DFT results

PBEsol predicts that CuZn2GaSe4 in #160 (-1% biaxial strain in the (0001) plane) has a density of states within about 0.2 eV of the Fermi level of 0.206 states/eV per atom, an energy relative to the unstrained cell of 1.745 meV/atom and a mean in-plane stress, positive in tension of -1.244 GPa.
r²SCAN+rVV10 predicts that copper aluminum oxide in #123 has a density of states within about 0.2 eV of the Fermi level of 0.197 states/eV per atom and a mean Fermi velocity of 1.780 10⁵ m/s.
PBE predicts that half-Heusler magnesium silver antimonide (+2.4% biaxial strain in the (001) plane) has a density of states within about 0.2 eV of the Fermi level of 0.165 states/eV per atom and a mean Fermi velocity of 6.868 10⁵ m/s.
PBEsol predicts that Ni2Cu3 in #12 (+1.5% biaxial strain in the (100) plane) (remark: doubtful) has a density of states within about 0.2 eV of the Fermi level of 0.733 states/eV per atom.
PBE predicts that Co2PtNi in C2/m (+3.6% biaxial strain in the (001) plane) has a density of states within about 0.2 eV of the Fermi level of 1.165 states/eV per atom, a mean Fermi velocity of 2.952 10⁵ m/s, a spin polarisation near the Fermi level of -67.36 % and a largest spin moment on one atom of 1.869 μB.
LDA gives rock salt titanium monoxide a density of states within about 0.2 eV of the Fermi level of 0.599 states/eV per atom and a mean Fermi velocity of 5.860 10⁵ m/s.
r2SCAN predicts that Hf2CS2 in I4/mmm (remark: doubtful) has a density of states within about 0.2 eV of the Fermi level of 0.059 states/eV per atom.
PBEsol predicts that YCd in Pm-3m has a density of states within about 0.2 eV of the Fermi level of 1.150 states/eV per atom and a mean Fermi velocity of 3.034 10⁵ m/s.
PBEsol predicts that AlB2-type yttrium diboride in #191 (-3% uniaxial strain along [11-20]) has a density of states within about 0.2 eV of the Fermi level of 0.354 states/eV per atom, a mean Fermi velocity of 5.855 10⁵ m/s, an energy relative to the unstrained cell of 12.95 meV/atom and a uniaxial stress, positive in tension of -11.63 GPa.
LDA gives HfTaNb2N4 in #156 a density of states within about 0.2 eV of the Fermi level of 0.271 states/eV per atom.
r2SCAN predicts that IrMoO5 in Amm2 (+2.4% biaxial strain in the (001) plane) has a density of states within about 0.2 eV of the Fermi level of 0.278 states/eV per atom and a mean in-plane stress, positive in tension of 12.24 GPa.
PBE predicts that hafnium diboride in #191 (on the lattice of AlB2) has a density of states within about 0.2 eV of the Fermi level of 0.088 states/eV per atom.